When MoO2Cl2 adsorbed on a full inhibitor layer of acetylacetone (enol) (bound by Hacac + OH* → C5H7O2* + H2O; 0.7 per nm²) on methylated amorphous SiO2 with 2.8 Si-CH3/nm² and 1.4 OH/nm² (model of SiOCH) (1.45 nm² surface unit cell) is calculated with transition-state theory on HSE06-D3(BJ)//r²SCAN+rVV10 (remark: not checked against measurements; one patch of a glass that a learned potential made; the slab may have a lower form; with estimated vibrations), the common logarithm of k_des in s⁻¹ for the molecularly adsorbed species leaving intact at 250 °C is 11.4, the common logarithm of k_des in s⁻¹ for the molecularly adsorbed species leaving intact at 400 °C is 12.5 and the common logarithm of k_des in s⁻¹ for the molecularly adsorbed species leaving intact at 550 °C is 13.2. We ran transition-state theory on optB88-vdW//r²SCAN+rVV10 on (cyclopentadienyl)tris(dimethylamido)hafnium adsorbed on a full inhibitor layer of butanoic acid (bound by nPrCOOH + NH2* → C4H7O2* + NH3; 4.3 per nm²) on amorphous Si3N4 with surface densities of 4.3 NH2 and 4.3 NH per nm² (1.16 nm² surface unit cell) (remark: not checked against measurements; one patch of a glass that a learned potential made; the slab has a lower form; with estimated vibrations) and found that its Arrhenius desorption activation energy of the intact molecule at 250 °C is 1.05 eV, its common logarithm of k_des in s⁻¹ for the molecularly adsorbed species leaving intact at 150 °C is 6.6, its common logarithm of k_des in s⁻¹ for the molecularly adsorbed species leaving intact at 250 °C is 9.0 and its common logarithm of k_des in s⁻¹ for the molecularly adsorbed species leaving intact at 350 °C is 10.6. We ran DFT-LDA on polar o-phase ZrO2 with Ge on 6.25% of cation sites, the dopants occupying neighbouring cation planes one after another, perpendicular to the Pca2_1 c axis (stress-free Zr30Ge2O64 supercell, uniform ferroelectric switching through the tetragonal phase) (remark: not checked against measurements) and found that its polarization switching barrier is 7.0 meV per formula unit, its energy of the switched state referenced to the as-built state, dopants staying on the same sites is 0.0 meV per formula unit and its half of the polarisation reversal 2P_s along the c-axis is 47.2 μC/cm2. When Y on Si's site in GeSi3 (space group P-4m2) (an ordered alloy, on the 2g site with 2 Si + 2 Ge neighbours at a mean 2.38 Å) is calculated with DD-RSH-CAM (remark: a charge may not be stable; this method missed its lab check), the (+/0) level relative to the valence band maximum is 0.22 eV, the donor ionization energy (+/0) is 0.67 eV, the acceptor ionization energy (0/−) is 0.26 eV and the (0/−) level's depth below the conduction band minimum is 0.64 eV. When an O atom (bonded to 1 In, 1 Ga and 1 Zn; 1.63 Å from the defect) at interstitial H (charge -1; as a hydroxyl; nearest metals Ga at 2.4 Å, Ga at 2.5 Å, Zn at 2.6 Å, Zn at 2.7 Å and In at 2.8 Å) in a-InGaZnO (In:Ga:Zn = 1:3:2) is calculated with HSE06 on r²SCAN geometries (remark: such values missed their lab check; a learned potential made the glass; metals trap two of the electrons, and in HSE06 such forms are almost never as stable as charge +1), the ¹⁷O QCC (C_Q) is -4.73 MHz. When a pair of neutral C and Mo atoms in vacuum (lowest potential curve found, separated-atom asymptote set to zero) is calculated with scalar-relativistic Hartree-Fock (remark: not checked against measurements), the interaction energy at a separation of 0.125 Å is 11578.0 eV, the interaction energy at a separation of 0.15 Å is 8365.7 eV, the interaction energy at a separation of 0.2 Å is 4913.5 eV, the interaction energy at a separation of 0.25 Å is 3173.8 eV, the interaction energy at a separation of 0.3 Å is 2103.3 eV and the interaction energy at a separation of 0.35 Å is 1434.0 eV. We ran r²SCAN on r²SCAN+rVV10 geometries on a freestanding ZrO2 membrane with (011) faces and 8 cation layers, derived from the polar oIII polymorph (Pca2_1) (polar axis along c, 2 H2O adsorbed on each surface per 38 Å² cell) (remark: not checked against measurements) and found that its bulk energy difference ΔE, parent phase minus monoclinic (P21/c) phase is 50.0 meV per cation. We ran ωB97M-V/SMD//B3LYP-D4 with no outer waters on [HfCl6]2− in water (six-coordinate octahedral, total spin 0) and found that its Hf charge in Knizia's intrinsic atomic orbital scheme is 1.09 e and its average net charge per Cl ligand from IAO population analysis is -0.52 e.